DFT results

compound; symmetry; system; method; result
CuI2Rb3; Immm, orthorhombic; -; PET-MAD-S 1.6 (machine-learned potential); "shear modulus (Hill average) 4.76 GPa; Young's modulus (Hill average) 12.12 GPa; Poisson's ratio (Hill average) 0.275; longitudinal speed of sound in a polycrystal 2.158 km/s; transverse speed of sound in a polycrystal 1.203 km/s; elastic Debye temperature 109.5 K"
As3Ga4In2P3; P3m1, trigonal; -; GGA-PBEsol; "shear modulus (Hill average) 38.74 GPa; Young's modulus (Hill average) 97.87 GPa; elastic constant C11 125.4 GPa; elastic constant C12 42.62 GPa; elastic constant C13 35.82 GPa; elastic constant C33 141.3 GPa"
NbRh5; Cmmm, orthorhombic; -; PET-OMAD-S (machine-learned potential); "shear modulus (Hill average) 150.7 GPa; Young's modulus (Hill average) 380.6 GPa; Poisson's ratio (Hill average) 0.263; longitudinal speed of sound in a polycrystal 6.245 km/s; transverse speed of sound in a polycrystal 3.542 km/s; elastic Debye temperature 486.5 K"
F3Li2Na; Immm, orthorhombic; -; SevenNet-l3i5 (machine-learned potential); "shear modulus (Hill average) 23.53 GPa; Young's modulus (Hill average) 61.09 GPa; Poisson's ratio (Hill average) 0.298; longitudinal speed of sound in a polycrystal 5.730 km/s; transverse speed of sound in a polycrystal 3.071 km/s; elastic Debye temperature 467.6 K"
BiGa2Ir4Nb4Sb; I-4, tetragonal; -; MACE-MPA-0 (machine-learned potential); "shear modulus (Hill average) 61.66 GPa; Young's modulus (Hill average) 163.8 GPa; elastic constant C11 227.8 GPa; elastic constant C12 126.0 GPa; elastic constant C13 123.1 GPa; elastic constant C33 234.2 GPa"
cotunnite-type PbBr2; Pnma; at 6 GPa; r²SCAN; "shear modulus (Hill average) 16.56 GPa; Young's modulus (Hill average) 45.34 GPa; Poisson's ratio (Hill average) 0.369; longitudinal speed of sound in a polycrystal 3.243 km/s; transverse speed of sound in a polycrystal 1.478 km/s"
Hf3InN; Pmmm, orthorhombic; -; PET-OMAD-S (machine-learned potential); "shear modulus (Hill average) 49.97 GPa; Young's modulus (Hill average) 132.5 GPa; Poisson's ratio (Hill average) 0.326; longitudinal speed of sound in a polycrystal 3.928 km/s; transverse speed of sound in a polycrystal 1.997 km/s; elastic Debye temperature 256.1 K"
ScPdZnSn; F-43m; -; PET-MAD-S 1.6 (machine-learned potential); "shear modulus (Hill average) 21.39 GPa; Young's modulus (Hill average) 59.47 GPa; elastic constant C11 98.55 GPa; elastic constant C12 86.37 GPa; elastic constant C44 46.06 GPa; Poisson's ratio (Hill average) 0.390"
Al5As4In2Sb3; R3m, rhombohedral; -; PET-MAD-S 1.6 (machine-learned potential); "shear modulus (Hill average) 29.72 GPa; Young's modulus (Hill average) 75.87 GPa; elastic constant C11 100.2 GPa; elastic constant C12 36.09 GPa; elastic constant C13 30.81 GPa; elastic constant C33 114.1 GPa"
BiIn2SbTe4; P2/m, monoclinic; -; PET-OMAD-S (machine-learned potential); "shear modulus (Hill average) 17.90 GPa; Young's modulus (Hill average) 46.56 GPa; Poisson's ratio (Hill average) 0.301; longitudinal speed of sound in a polycrystal 2.969 km/s; transverse speed of sound in a polycrystal 1.585 km/s; elastic Debye temperature 167.4 K"
CoPt3Si8; Pm-3m, cubic; -; PET-OMat-S (machine-learned potential); "shear modulus (Hill average) 26.94 GPa; Young's modulus (Hill average) 76.41 GPa; highest zone-centre vibration of the computed cell 398.1 cm⁻¹; energy of mixing from CoSi2 and PtSi2 in the Fm-3m structure -19.87 meV/atom; Poisson's ratio (Hill average) 0.418; longitudinal speed of sound in a polycrystal 4.945 km/s"
SrPt2ZnAl; I-4m2; -; MACE-MPA-0 (machine-learned potential); "shear modulus (Hill average) 26.92 GPa; Young's modulus (Hill average) 73.03 GPa; elastic constant C11 115.4 GPa; elastic constant C12 52.31 GPa; elastic constant C13 78.90 GPa; elastic constant C33 126.5 GPa"